First-principles data

crystal & system & theory & remark & result \\
\hline
a-Si₄O₅N₂ & reaction Si-N + H2 → Si-H + H-N of one molecule with one Si-N bond, one site selected as typical, initial bond length 1.71 Å, attacked Si linked to 1 O and 3 N, leaving-group N to 3 Si at 113° and 119° to the bond being broken & transition-state theory on r2SCAN+rVV10 & not checked against measurements; a learned potential made the glass; the attacked bond doesn't fully break; no tunnelling or back reaction & common logarithm of the preexponential factor A in s⁻¹ (T = 900 °C, zero-point contribution included) 10.6 \\
amorphous As2Se3 & reaction As-Se + H2 → As-H + H-Se of one molecule with one As-Se bond, at one 2.44 Å bond picked for a low transition state, with the attacked As bonded to 3 Se, and the leaving Se to 2 As at an angle of 84° to the bond & transition-state theory on r2SCAN+rVV10 & not checked against measurements; a learned potential made the glass; other bonds change too; no tunnelling or back reaction & common logarithm of the preexponential factor A in s⁻¹ (T = 25 °C, zero-point contribution included) 12.4; intrinsic rate constant at 400 °C with the molecule in place at the bond (log10 of the value in s⁻¹) 5.6; common logarithm of the rate per bond in s⁻¹ at sorption equilibrium with 1 bar of gas at 400 °C -1.8; common logarithm of the preexponential factor A in s⁻¹ (T = 400 °C, zero-point contribution included) 12.1; intrinsic rate constant at 900 °C with the molecule in place at the bond (log10 of the value in s⁻¹) 8.2; common logarithm of the rate per bond in s⁻¹ at sorption equilibrium with 1 bar of gas at 900 °C 2.0 \\
Si₅₂N₅₆H₁₆ supercell representing Si-rich amorphous SiN:H with 13 at% H & reaction Si-N + HCl → Si-Cl + H-N of one molecule with one Si-N bond, single site chosen for low TS energy: bond length 1.78 Å, attacked Si bound to 3 N and 1 Si, leaving N bound to 3 Si, Si–N–Si angles of 103° and 113° to the reacting bond & transition-state theory on r2SCAN+rVV10 & not checked against measurements; the glass is a bond-switching model; the attacked bond doesn't fully break; no tunnelling or back reaction & common logarithm of the preexponential factor A in s⁻¹ (T = 900 °C, zero-point contribution included) 12.8 \\
a-MgSiO₃ & reaction Mg-O + NH3 → Mg-NH2 + H-O of one molecule with one Mg-O bond, one representative site: d(Mg–O) = 1.96 Å, attacked Mg neighbors 4 O, leaving O neighbors 1 Si + 3 Mg, ∠Mg–O–X = 90°, 95°, 156° from this bond & transition-state theory on r2SCAN+rVV10 & not checked against measurements; a learned potential made the glass; other bonds change too; the attacked bond doesn't fully break; no tunnelling or back reaction & common logarithm of the preexponential factor A in s⁻¹ (T = 25 °C, zero-point contribution included) 14.5; common logarithm of the preexponential factor A in s⁻¹ (T = 400 °C, zero-point contribution included) 14.1; common logarithm of the preexponential factor A in s⁻¹ (T = 900 °C, zero-point contribution included) 14.0 \\
organosilicate glass (SiCOH) in porous form (methyl:Si = 2:3, cell formula Si₂₇C₁₈O₄₅H₅₄) & reaction Si-CH3 + HBr → Si-Br + CH4 of one molecule with one Si-CH3 bond, attack on Si bonded to 3 O and 1 C, cleaving one typical 1.84 Å bond to C that carries 3 H and 1 Si, at 110°, 111° and 111° to that bond & transition-state theory on r2SCAN+rVV10 & not checked against measurements; the glass is a bond-switching model; no tunnelling or back reaction & common logarithm of the preexponential factor A in s⁻¹ (T = 900 °C, zero-point contribution included) 12.1 \\
amorphous SiOC (9 at.% C, no H, modeled as Si₄₂C₁₀O₆₄) & reaction Si-C + HBr → Si-Br + H-C of one molecule with one Si-C bond, for a single site chosen for its low-energy transition state, bond length 1.88 Å, the Si under attack bound to 2 O and 2 C and the departing C to 4 Si, Si–C–Si angles to the bond 87°, 109° and 139° & transition-state theory on r2SCAN+rVV10 & not checked against measurements; the glass is a bond-switching model; rough, as the saddle's unstable mode wasn't resolved; no tunnelling or back reaction & common logarithm of the preexponential factor A in s⁻¹ (T = 900 °C, zero-point contribution included) 11.4 \\
a-GeS₂ & reaction Ge-S + HCl → Ge-Cl + H-S of one molecule with one Ge-S bond, attack on the Ge of an GeS2 unit at one 2.34 Å bond chosen for a low saddle point, leaving S shared by 2 Ge with a bridging angle of 83° & transition-state theory on r2SCAN+rVV10 & not checked against measurements; a learned potential made the glass; no tunnelling or back reaction & common logarithm of the preexponential factor A in s⁻¹ (T = 900 °C, zero-point contribution included) 12.8 \\
a-C:H (36 at.% H, C₉₆H₅₄) & reaction C=C + HBr → C(Br)-CH of one molecule with one C=C bond, at one 1.35 Å bond picked for a low transition state, with the attacked C bonded to 1 H and 2 C, and the double bond's other C to 1 H and 2 C at angles of 118° and 125° to the bond & transition-state theory on r2SCAN+rVV10 & not checked against measurements; the glass is a bond-switching model; the highest of 2 saddles; the molecule is no longer intact at the start; no tunnelling or back reaction & common logarithm of the preexponential factor A in s⁻¹ (T = 25 °C, zero-point contribution included) 11.7; common logarithm of the preexponential factor A in s⁻¹ (T = 400 °C, zero-point contribution included) 11.7; common logarithm of the preexponential factor A in s⁻¹ (T = 900 °C, zero-point contribution included) 11.7 \\
P-doped amorphous SiO2 (PSG) with eight Si atoms for every P atom (simulation cell Si₃₂P₄O₇₄) & reaction Si-O + H2S → Si-SH + H-O of one molecule with one Si-O bond, representative scissile bond of 1.62 Å, attacked Si center 4-fold coordinated by O, departing O 2-fold by Si with a bond angle of 148° & transition-state theory on r2SCAN+rVV10 & not checked against measurements; the glass is a bond-switching model; no tunnelling or back reaction & common logarithm of the preexponential factor A in s⁻¹ (T = 900 °C, zero-point contribution included) 12.9 \\
amorphous SiOₓ with x = 1.75 (modelled as Si40O70) & reaction Si-Si + HCl → Si-Cl + H-Si of one molecule with one Si-Si bond, at one 2.35 Å bond picked for a low transition state, with the attacked Si bonded to 3 O and 1 Si, and the leaving Si to 3 O and 1 Si at angles of 105°, 112° and 116° to the bond & transition-state theory on r2SCAN+rVV10 & not checked against measurements; the glass is a bond-switching model; other bonds change too; no tunnelling or back reaction & common logarithm of the preexponential factor A in s⁻¹ (T = 900 °C, zero-point contribution included) 12.4 \\
organosilicate glass (SiCOH) with one methyl group to three Si (modelled as Si30C10O55H30) & reaction Si-O + CH3OH → Si-OCH3 + H-O of one molecule with one Si-O bond, at one 1.63 Å bond picked for a low transition state, with the attacked Si bonded to 4 O, and the leaving O to 2 Si at an angle of 126° to the bond & transition-state theory on r2SCAN+rVV10 & not checked against measurements; the glass is a bond-switching model; no tunnelling or back reaction & common logarithm of the preexponential factor A in s⁻¹ (T = 25 °C, zero-point contribution included) 12.8; intrinsic rate constant at 400 °C with the molecule in place at the bond (log10 of the value in s⁻¹) 5.5; common logarithm of the rate per bond in s⁻¹ at sorption equilibrium with 1 bar of gas at 400 °C 2.7; common logarithm of the preexponential factor A in s⁻¹ (T = 400 °C, zero-point contribution included) 11.8; intrinsic rate constant at 900 °C with the molecule in place at the bond (log10 of the value in s⁻¹) 7.9; common logarithm of the rate per bond in s⁻¹ at sorption equilibrium with 1 bar of gas at 900 °C 3.7 \\
hydrogenated amorphous SiC with 42 atomic percent hydrogen (simulated as Si₄₀C₄₄H₆₀) & reaction Si-H + CH3OH → Si-OCH3 + H2 of one molecule with one Si-H bond, cleavage of one 1.49 Å bond chosen for a low-lying transition state, between an attacked Si bonded to 1 H and 3 C and a leaving H bonded to 1 Si & transition-state theory on r2SCAN+rVV10 & not checked against measurements; the glass is a bond-switching model; no tunnelling or back reaction & common logarithm of the preexponential factor A in s⁻¹ (T = 25 °C, zero-point contribution included) 13.8; intrinsic rate constant at 400 °C with the molecule in place at the bond (log10 of the value in s⁻¹) 1.2; common logarithm of the rate per bond in s⁻¹ at sorption equilibrium with 1 bar of gas at 400 °C -3.7; common logarithm of the preexponential factor A in s⁻¹ (T = 400 °C, zero-point contribution included) 12.6; intrinsic rate constant at 900 °C with the molecule in place at the bond (log10 of the value in s⁻¹) 5.7; common logarithm of the rate per bond in s⁻¹ at sorption equilibrium with 1 bar of gas at 900 °C -0.1 \\
Si₂₈B₆P₄O₇₅ glass (a borophosphosilicate with Si, B and P in the atomic proportions 14:3:2) & reaction B-O + H2S → B-SH + H-O of one molecule with one B-O bond, at a single typical bond 1.36 Å long, where the attacked boron has 3 B–O bonds and the leaving oxygen has 1 O–B and 1 O–Si bonds 137° apart & transition-state theory on r2SCAN+rVV10 & not checked against measurements; the glass is a bond-switching model; the attacked bond doesn't fully break; no tunnelling or back reaction & common logarithm of the preexponential factor A in s⁻¹ (T = 25 °C, zero-point contribution included) 14.1; intrinsic rate constant at 400 °C with the molecule in place at the bond (log10 of the value in s⁻¹) -0.1; common logarithm of the rate per bond in s⁻¹ at sorption equilibrium with 1 bar of gas at 400 °C -9.1; common logarithm of the preexponential factor A in s⁻¹ (T = 400 °C, zero-point contribution included) 13.2; intrinsic rate constant at 900 °C with the molecule in place at the bond (log10 of the value in s⁻¹) 5.3; common logarithm of the rate per bond in s⁻¹ at sorption equilibrium with 1 bar of gas at 900 °C -3.0 \\
amorphous GeSe2 & reaction Ge-Se + NH3 → Ge-NH2 + H-Se of one molecule with one Ge-Se bond, at one 2.35 Å bond picked as typical, with the attacked Ge bonded to 4 Se, and the leaving Se to 2 Ge at an angle of 107° to the bond & transition-state theory on r2SCAN+rVV10 & not checked against measurements; a learned potential made the glass; the highest of 2 saddles; no tunnelling or back reaction & common logarithm of the preexponential factor A in s⁻¹ (T = 900 °C, zero-point contribution included) 12.9 \\
OSG (SiCOH) with one methyl group per Si atom (modeled as Si₂₂C₂₂O₃₃H₆₆) & reaction Si-CH3 + H2S → Si-SH + CH4 of one molecule with one Si-CH3 bond, at one typical 1.84 Å bond, attacked Si bonded to O at 1.62, 1.63, 1.63 Å and C at 1.84 Å, leaving C bonded to 3 H and 1 Si at 111°, 111° and 111° to the bond & transition-state theory on r2SCAN+rVV10 & not checked against measurements; the glass is a bond-switching model; no tunnelling or back reaction & common logarithm of the preexponential factor A in s⁻¹ (T = 25 °C, zero-point contribution included) 12.7; intrinsic rate constant at 400 °C with the molecule in place at the bond (log10 of the value in s⁻¹) -7.0; common logarithm of the rate per bond in s⁻¹ at sorption equilibrium with 1 bar of gas at 400 °C -12.5; common logarithm of the preexponential factor A in s⁻¹ (T = 400 °C, zero-point contribution included) 12.2; intrinsic rate constant at 900 °C with the molecule in place at the bond (log10 of the value in s⁻¹) 1.0; common logarithm of the rate per bond in s⁻¹ at sorption equilibrium with 1 bar of gas at 900 °C -4.8 \\
fluorinated silica glass (SiOF) at 7 at.% F (simulated as Si₃₆F₈O₆₈) & reaction Si-O + H2S → Si-SH + H-O of one molecule with one Si-O bond, representative scissile bond of 1.61 Å, attacked Si center 4-fold coordinated by O, departing O 2-fold by Si with a bond angle of 168° & transition-state theory on r2SCAN+rVV10 & not checked against measurements; the glass is a bond-switching model; rough, as the saddle's unstable mode wasn't resolved; no tunnelling or back reaction & common logarithm of the preexponential factor A in s⁻¹ (T = 25 °C, zero-point contribution included) 11.7; intrinsic rate constant at 400 °C with the molecule in place at the bond (log10 of the value in s⁻¹) -3.2; common logarithm of the rate per bond in s⁻¹ at sorption equilibrium with 1 bar of gas at 400 °C -12.5; common logarithm of the preexponential factor A in s⁻¹ (T = 400 °C, zero-point contribution included) 11.7; intrinsic rate constant at 900 °C with the molecule in place at the bond (log10 of the value in s⁻¹) 3.2; common logarithm of the rate per bond in s⁻¹ at sorption equilibrium with 1 bar of gas at 900 °C -5.2 \\
amorphous SiO₂ (OH/Si = 1/6, modeled as Si₃₆O₇₅H₆) & reaction Si-OH + CH3OH → Si-OCH3 + H2O of one molecule with one Si-OH bond, one representative site: d(Si–O) = 1.61 Å, ∠Si–O–H = 127°, attacked Si neighbors 4 O, leaving O neighbors 1 H + 1 Si & transition-state theory on r2SCAN+rVV10 & not checked against measurements; the glass is a bond-switching model; the highest of 2 saddles; a higher saddle may lie on the way; no tunnelling or back reaction & common logarithm of the preexponential factor A in s⁻¹ (T = 900 °C, zero-point contribution included) 11.4 \\
amorphous Si2N2O & reaction Si-N + CH3OH → Si-OCH3 + H-N of one molecule with one Si-N bond, at one 1.72 Å bond picked for a low transition state, with the attacked Si bonded to 1 O and 3 N, and the leaving N to 3 Si at angles of 87° and 122° to the bond & transition-state theory on r2SCAN+rVV10 & not checked against measurements; a learned potential made the glass; the attacked bond doesn't fully break; no tunnelling or back reaction & common logarithm of the preexponential factor A in s⁻¹ (T = 900 °C, zero-point contribution included) 13.7 \\
BSG dielectric containing four boron atoms per 15 silicon atoms (represented by Si₃₀B₈O₇₂) & reaction Si-O + HCl → Si-Cl + H-O of one molecule with one Si-O bond, representative scissile bond of 1.61 Å, attacked Si center 4-fold coordinated by O, departing O 2-fold by Si with a bond angle of 144° & transition-state theory on r2SCAN+rVV10 & not checked against measurements; the glass is a bond-switching model; rough, as the saddle's unstable mode wasn't resolved; no tunnelling or back reaction & common logarithm of the preexponential factor A in s⁻¹ (T = 25 °C, zero-point contribution included) 10.5; intrinsic rate constant at 400 °C with the molecule in place at the bond (log10 of the value in s⁻¹) -3.4; common logarithm of the rate per bond in s⁻¹ at sorption equilibrium with 1 bar of gas at 400 °C -7.0; common logarithm of the preexponential factor A in s⁻¹ (T = 400 °C, zero-point contribution included) 11.0; intrinsic rate constant at 900 °C with the molecule in place at the bond (log10 of the value in s⁻¹) 3.0; common logarithm of the rate per bond in s⁻¹ at sorption equilibrium with 1 bar of gas at 900 °C -1.6 \\
organosilicate glass (SiCOH) with 25% of the bridging O atoms replaced by CH₂ (Si₃₂C₁₆O₄₈H₃₂ supercell) & reaction Si-C + H2S → Si-SH + H-C of one molecule with one Si-C bond, attack on Si bonded to 3 O and 1 C, cleaving one typical 1.84 Å bond to C that carries 2 H and 2 Si, at 110°, 110° and 110° to that bond & transition-state theory on r2SCAN+rVV10 & not checked against measurements; the glass is a bond-switching model; other bonds change too; no tunnelling or back reaction & common logarithm of the preexponential factor A in s⁻¹ (T = 25 °C, zero-point contribution included) 11.2; intrinsic rate constant at 400 °C with the molecule in place at the bond (log10 of the value in s⁻¹) -11.9; common logarithm of the rate per bond in s⁻¹ at sorption equilibrium with 1 bar of gas at 400 °C -14.5; common logarithm of the preexponential factor A in s⁻¹ (T = 400 °C, zero-point contribution included) 10.9; intrinsic rate constant at 900 °C with the molecule in place at the bond (log10 of the value in s⁻¹) -2.3; common logarithm of the rate per bond in s⁻¹ at sorption equilibrium with 1 bar of gas at 900 °C -5.9 \\